formula	case	theory	remark	result
amorphous SiO2 slab bearing 4.1 OH per square nanometer of surface	band of the bend of OH bonded to Si (mixed with the Si-O stretch of OH bonded to Si; the 3rd highest in wavenumber of 3 such; 2 modes per cell) at the reacting site after the step O-H* + SiMe3Cl → O-SiMe3* + HCl, 1.5 nm² surface cell	r2SCAN+rVV10	such values missed their lab check in r2SCAN+rVV10; one small patch, and a learned potential made the glass; the product may have lower forms	position of the band's lowest-lying mode in the harmonic approximation 894 cm-1; harmonic wave number of the uppermost mode in the band 925 cm-1; harmonic vibrational wavenumber for light polarised along the surface normal 895 cm-1; harmonic IR band position for light polarized parallel to the surface 916 cm-1
bare Co(0001)	ordered monolayer of the phosphonic acid C12H27O3P (R-PO(OH)2 → RPO3H* + ½ H2, R = dodecyl), 3.17 molecules per nm², 1 per cell	optB88-vdW on rev-vdW-DF2 geometries	this kind of calculation missed its lab check; such changes were mostly too negative; noisy by about 0.05 eV	change in work function after coating (Δφ) -1.05 eV
clean C54-TiSi2(001)	reaction Ru(tmm)(CO)3 → Ru(CO)3* + tmm* (Ru(tmm)(CO)3 = tricarbonyl(trimethylenemethane)ruthenium) at a full inhibitor layer of bis(dimethylamino)dimethylsilane (bound by SiMe2(NMe2)2 → SiC4H12N* + C2H6N*; 1.3 per nm²), less one molecule per cell,, surface cell area 1.57 nm²	rev-vdW-DF2//r2SCAN+rVV10	not checked against measurements; other bonds change too; the slab has a lower form	ΔE_rxn (separated reactants → adsorbed products) -3.02 eV
polar o-phase (Pca21) Hf0.5Zr0.5O2 (001) layer between two grounded W (001) contacts	8 cation planes thick, ordered alloy, bcc W strained to fit the film, abrupt single-domain model, polarization counted from cubic fluorite, planes counted from the interface that the polarization points away from	r2SCAN+rVV10	not checked against measurements; the electrode is strained by up to 5.2%	DOS at the Fermi level in cation layer 7 0.012 per eV per cation; DOS at the Fermi level in cation layer 8 0.23 per eV per cation
a Ga dangling bond (backed by three N) near the interface of Si3N4 on the polar faces of GaN	0.6 Å into the GaN from interface 1, the Ga face, (0001), of GaN against Si3N4, Fermi level at the VBM of GaN, against H2 molecules	HSE06	one site in one model; not checked against measurements	defect formation energy with the hydrogen-passivated site as the starting structure, charge +1 -1.50 eV; defect formation energy with the hydrogen-passivated site as the starting structure, charge 0 1.06 eV; defect formation energy with the hydrogen-passivated site as the starting structure, charge -1 4.17 eV
Al_Se in free-standing monolayer 2H-WSe2	-	r2SCAN+rVV10 with spin–orbit coupling	such values missed their lab check	(+/0) CTL above the VBM -0.40 eV; (+/0) CTL below the CBM 1.81 eV; charge-state transition energy E(+1/0) on the absolute vacuum scale -5.49 eV; (0/-) CTL above the VBM 0.73 eV; (0/-) CTL below the CBM 0.68 eV; charge-state transition energy E(0/-1) on the absolute vacuum scale -4.36 eV
Ag at the [1-10]-tilt Σ3 (112) coherent twin boundary in body-centered cubic Mo	substitutional at Mo site, 1.37 solute atoms/nm²	PBEsol + Landauer transport	the same calculation in r2SCAN missed its lab check on pure metals' clean boundaries; may not be converged	segregation-induced change in GB specific resistance 0.065 fΩ m²; specific resistance (resistance × area) 0.713 fΩ m²; average probability of electron reflection 47.0 %; ballistic Landauer conductance per unit area 0.6581 ×10¹⁵ S/m²
the reactant complex of the gas-phase abstraction ZnCl2 + H → ZnCl + HCl	doublet	ωB97X-D3(BJ)	-	ΔS with respect to the free reactants at 298 K and 1 bar -67.7 J/(mol K); zinc–hydrogen interatomic distance for the additional bond joining the reactants 2.05 Å; Zn–H Mayer BO (additional inter-reactant bond) 0.24; Hirshfeld partial charge summed over the first reactant's atoms -0.08 e; net spin population on the first reactant fragment 0.26